formula	symmetry	system	functional	remark	highest-frequency Γ mode without LO–TO splitting [cm^-1]
B4N3P	Pm, #6	-	DFT (r2SCAN)	without LO-TO splitting	1085
SrBi2O6	P-31m, #162	+4.5% (10-10) biaxial strain, out-of-plane dimension fixed	hybrid DFT (HSE06)	without LO-TO splitting	563
HfTi2Au	P4/mmm, #123	-	DFT (r2SCAN)	without LO-TO splitting	225
ScInSe2	R-3m, #166	-	DFT (r2SCAN)	without LO-TO splitting	269